DFT results

compound	symmetry	functional	mean atomic volume [Å^3/atom]
Tb6CrSbTe	P-6	DFT (r2SCAN)	28.3
Rb10MnGa9O20(OH)4	P1	r2SCAN+rVV10	15.3